Calculations on the Pt_{C} defect in cubic diamond (carbon) (charge -2, spin 1, about C3v symmetry, nucleus: Pt with 7 C at 1.89 to 2.52 Å, part of the defect and with the most spin) with HSE06 (remark: transition-metal guests' couplings missed their lab check; the ground state is unsure; much of the isotropic part may be the PAW potential's error; the orbital term is left out, and may be large) yield an average of the three principal values of the ¹⁹⁵Pt hyperfine tensor of -449 MHz.

With r2SCAN on HSE06 geometries, we obtain for F_{O}-Sc_{Zr} in baddeleyite (zirconium dioxide) (charge +1, spin 1/2, on the O site with 3 Zr at a mean 2.09 Å, about C1 symmetry, nucleus: O with 3 Zr at 2.05 to 2.17 Å, 2.74 Å from the atom with the most spin) (remark: in a test radical the isotropic part was over 25% off the all-electron value) a ¹⁷O Fermi contact term of -9.54 MHz and an electron–nuclear dipolar coupling constant T for ¹⁷O (A∥ = A_iso + 2T) of -10.2 MHz.

With PBEsol on HSE06 geometries, we obtain for Be_{Ga}-Ge_{Ga} in β-gallium(III) oxide (C2/m) (defect charge +1, S = 1/2, Ga positions (4 × O, d_avg = 1.84 Å) and (4 × O, d_avg = 1.84 Å), ~C1 point symmetry) a summed spin population Σρ(Be) of -0.01 electrons, a summed spin population Σρ(Ga) of -0.01 electrons, a summed spin population Σρ(Ge) of 0.00 electrons and a summed spin population Σρ(O) of 1.02 electrons.

With HSE06, we obtain for an O vacancy near the interface of HfO2/SiO2 on Si(001) (model 2) (0.6 Å inside a-SiO2, from interface 3, the second interface of SiO2 with HfO2, site with 1 Hf + 1 Si neighbours) (remark: one site in one model; one charge is only metastable; a nearby site is lower; a lower state of another sort isn't counted; this method missed its lab check) an E_t − E_v (+2/+1), Si of -0.01 eV, a separation of the Si conduction-band bottom from the +2/+1 charge-state transition level, E_CBM − ε of 1.14 eV, an E(+2/+1) − E_V, with E_V of amorphous HfO2 of 2.74 eV, an E_C − E_t (+2/+1, a-HfO2) of 2.82 eV, an E(+2/+1) − E_V, with E_V of amorphous SiO2 of 3.59 eV and an E_C − E_t (+2/+1, a-SiO2) of 3.89 eV.

With HSE06 (partly with r2SCAN force constants) + T-matrix and Boltzmann transport, we obtain for the Bi_{Ga} defect in wurtzite gallium nitride (N_defect = 1e20 cm^-3, charge state +2, free-carrier scattering omitted) (remark: the same calculation in r2SCAN missed its lab check on dopants that give free carriers; from a small supercell, whose images affect the defect strongly) an average inverse relaxation time for phonon-defect scattering at 1 THz (mass term only) of 0.20 ns⁻¹, an average inverse relaxation time for phonon-defect scattering at 1.5 THz (mass term only) of 1.3 ns⁻¹, an average inverse relaxation time for phonon-defect scattering at 2 THz (mass term only) of 6.2 ns⁻¹, an average inverse relaxation time for phonon-defect scattering at 3 THz (mass term only) of 130 ns⁻¹, an average inverse relaxation time for phonon-defect scattering at 4 THz (mass term only) of 77 ns⁻¹ and an average inverse relaxation time for phonon-defect scattering at 6 THz (mass term only) of 35 ns⁻¹.

With HSE06, we obtain for the Ru_{i} defect in silicon-I (total magnetization (μB): 1 for q = +1, 2 for q = 0) a mass-weighted structural difference ΔQ = (Σ m_i ΔR_i²)^½ between charge states +1 and 0 of 0.70 amu^½ Å and a max. atomic displacement, +1/0 of 0.03 angstrom.

Calculations on the gas-phase protolysis MnCp2 + CH3CH2OH → Mn(CH3CH2O)Cp + CpH with PW6B95-D3(BJ)//ωB97X-D3(BJ) (remark: the same calculation in ωB97M-V missed its lab check on activation energies; the saddle lies below the separated products; a ground state's spin is unsure) yield an activation enthalpy at 298 K (from separated reactants, sextet path) of 31.3 kJ/mol.

With r2SCAN ΔSCF on r2SCAN+rVV10 geometries, we obtain for a Ta atom (bonded to 5 Cl, and to N and 2 Ta of the surface) of intact adsorbed TaCl5 on clean (100) facet of the cubic polymorph of TaN (distorted structure) (coverage 0.65 × 10¹⁴ cm⁻²) (remark: its lab check passed, but had no case like this; the thin slab distorts; the surface is metastable, as it has a lower form; the slab is probably too thin, so it may be 0.4 eV off; less sure for a transition metal in a compound) an E_B(Ta 4f7/2) − E_B(substrate Ta 4f7/2) of -0.25 eV, an initial-state contribution to the Ta 4f7/2 core-level shift relative to the substrate peak of -0.24 eV and a core-hole screening contribution to the Ta 4f7/2 BE shift relative to the substrate signal of -0.01 eV.

With r2SCAN, we obtain for Al_{i} diffusion in c-boron arsenide (path: the lowest for long-range travel, charge +3) (remark: not checked against measurements) a lowest principal value of the migration dipole tensor, P_saddle − ⟨P_ground⟩ with the ground state averaged over its orientations (positive when it dilates the lattice) of -1.9 eV, a ΔP_2 (ΔP_1 ≤ ΔP_2 ≤ ΔP_3), principal values of the saddle-point elastic dipole minus the orientation-averaged ground-state dipole, positive = expansive of 6.8 eV and a largest principal value of the saddle-point elastic dipole tensor relative to the orientationally averaged ground-state dipole tensor (positive for lattice expansion) of 6.8 eV.

Calculations on ferroelectric Pca21-phase Hf0.5Zr0.5O2 with uncompensated V_O (3.12% of O sites) (-2% biaxial strain relative to the polar phase's (001) plane, lowest-energy orientation for this phase, one Hf16Zr16O62 SQS cell) with r2SCAN (remark: not checked against measurements) yield a short lattice constant of the pseudocubic cell of 4.951 angstrom, an intermediate pseudocubic lattice constant of 5.156 angstrom and a max(a_pc, b_pc, c_pc) of 5.276 angstrom.

With r2SCAN+rVV10, we obtain for a cluster of 5 Bi atoms on a WS2 monolayer (energetically preferred flat adsorption geometry) a d_min(Bi-Bi) in the cluster of 2.83 angstrom, a shortest distance to a surface S atom of 3.52 angstrom, a cluster net charge from Bader analysis of 0.25 e, a net Hirshfeld spin moment of the cluster of 0.9 Bohr magnetons and an adhesion energy relative to the free cluster frozen in its supported geometry (positive = bound) of 0.98 eV.

With HSE06//r2SCAN+rVV10, we obtain for InP(110) slab, initially bare, with O surface coverage of 12.2 atoms per square nanometre (surface unit cell of 1.47 nm²) (remark: a rebuilt layer, which a real surface needn't reach; r2SCAN+rVV10 missed its lab check on level shifts) a change in vacuum level on surface modification, aligned to the potential in the slab interior of 0.41 eV.

Calculations on Ti(CH3)Cl* dissociation to Ti(CH3)* and Cl* on C54-phase TiSi2(131) with mixed Si/Ti termination (indexed with a < b < c) with RPBE//rev-vdW-DF2 (remark: this method puts whole depositions too far uphill) yield a ΔE_r (each adsorbed species calculated separately) of 0.96 eV.

With TASK, we obtain for interstitial O near the interface of SiO2 on the polar faces of 4H-SiC (model 3) (5.6 Å into the 4H-SiC from interface 1, the Si face, (0001), of 4H-SiC against SiO2, bonded to 1 C + 2 Si at charge +2, bonded to 4 Si at charge -2) (remark: one site in one model; shallow levels aren't counted; its depth differs with its charge) a favored charge state with the Fermi energy at the 4H-SiC VBM of 1 e and an equilibrium defect charge with E_F aligned to the bottom of the conduction band of 4H-SiC of -2 e.

With DD-PBE0 on HSE06 geometries, we obtain for a S-for-C substitution complexed with a vanadium-for-Si substitution in 4H-silicon carbide (P6_3mc) (4H, q = +1, S = 1, kk configuration (quasi-cubic C and Si sites), C3v symmetry) a summed spin population Σρ(C) of 0.09 electrons, a summed spin population Σρ(S) of 0.04 electrons, a summed spin population Σρ(Si) of 0.15 electrons and a summed spin population Σρ(V) of 1.72 electrons.

With HSE06 on r2SCAN geometries, we obtain for a Zn atom (bonded to 5 O; 3.20 Å from the defect) at interstitial H (charge -1; as a hydroxyl; nearest metals Zn at 2.4 Å, Zn at 2.5 Å, Ga at 2.6 Å, Zn at 2.7 Å and Ga at 3.2 Å) in a-GaZnO (Ga:Zn = 1:2) (remark: such values missed their lab check; a learned potential made the glass; the structure isn't a minimum in HSE06; metals trap two of the electrons, and in HSE06 such forms are almost never as stable as charge +1; includes a lasting rearrangement of the glass) a ⁶⁷Zn quadrupole coupling constant (C_Q) of 10.8 MHz.

With r2SCAN+rVV10, we obtain for Mg/Ta co-substituted wurtzite GaN with cation-site fractions of 16.7% Mg and 8.33% Ta (stress-free, single Ga36Mg8Ta4N48 special quasirandom structure, collective polarization reversal through the hexagonal-BN-like intermediate) a V‡ per cation site of 22.53 Å3, an axial ratio c/a of the saddle-point configuration of 1.341 and a computed band gap (at the transition state) of 1.59 eV.

Calculations on dissociative electron attachment to Mo(CO)(PH3) in the gas phase with products Mo(PH3)⁻ (as loosely held pieces) and CO with B2GP-PLYP-D3(BJ)//ωB97X-D3(BJ) (remark: not checked against measurements; a ground state's spin is unsure; the neutral has a lower form) yield a 0 K thermochemical threshold energy of 1.25 eV.

Calculations on gaseous PtMe2(PMe3)⁺ (doublet, cation of: dimethyl(trimethylphosphine)platinum) with ωB97X-D3(BJ) yield a minimum Pt–C distance between central atom and ligand of 2.001 angstrom, a maximum centre-to-ligand Pt–C distance of 2.052 angstrom, an internuclear separation R(Pt–P) of 2.289 angstrom, a C–Pt–C interatomic angle of 95 deg, a minimum bond angle θ(C–Pt–P) of 95 deg and a max. bond angle C-Pt-P of 136 deg.

Calculations on Sn_{Hf}-Ta_{Hf} in monoclinic hafnia (P2_1/c) (charge +1, atom: O with 1 Sn at 2.07 Å, 1 Ta at 2.07 Å and 1 Hf at 2.10 Å, 2.1 Å from the defect) with PBEsol ΔSCF on r2SCAN geometries (remark: such values missed their lab check) yield an oxygen 1s core-electron binding energy minus its value at the same site in the defect-free lattice of 0.48 eV and an O 1s core-level shift with respect to the site-averaged pristine bulk value of 0.24 eV.

With r2SCAN+rVV10, we obtain for sodium-doped cubic rocksalt Zn0.67Mg0.33O (8.33% of cation sites) with a compensating oxygen deficiency of 4.17% of the O sites (0 GPa, Zn28Mg16Na4O46 quasirandom supercell, single configuration) (remark: not checked against measurements) a cell length a of 4.259 angstrom.

With rev-vdW-DF2, we obtain for subsurface interstitial H under the Pd(111) surface (the most weakly bound atom of an adsorbed layer of 15.1 H atoms/nm² (9 per cell), with the others left on the surface, most stable site up to 2.15 Å deep) a largest shift in a host atom's position caused by all hydrogen atoms in the cell of 0.10 angstrom and a host deformation energy E_def (per cell, all H atoms combined) of 0.12 eV.

Calculations on a Zn atom (bonded to 4 O; 3.57 Å from the defect) at interstitial H (charge -1; as H on metal; nearest metals Zn at 1.7 Å, In at 1.9 Å, Zn at 2.7 Å, Zn at 2.8 Å and Zn at 3.0 Å) in a-InZnO (In:Zn = 1:5) with LAK on r2SCAN geometries (remark: such values missed their lab check; a learned potential made the glass; usually not the lowest form at this charge; includes a lasting rearrangement of the glass) yield a ⁶⁷Zn quadrupole coupling constant (C_Q) of 31.7 MHz.

Calculations on the reaction chd* → cyclo[CH2CHCHCHCHCH]* + H* on Rh(111) precovered with 1.9 acac per nm² (1.57 nm² cell, acac: acetylacetonate, chd: 1,3-cyclohexadiene) with harmonic transition-state theory on optB88-vdW//rev-vdW-DF2 (remark: the same calculation in rev-vdW-DF2 missed its lab check on clean surfaces' barriers; may be too fast, as any rise to the separated fragments isn't counted) yield a base-10 logarithm of the forward reaction rate constant in s⁻¹ at 200 °C of 9.5, a base-10 logarithm of the forward reaction rate constant in s⁻¹ at 300 °C of 10.1 and a base-10 logarithm of the forward reaction rate constant in s⁻¹ at 400 °C of 10.6.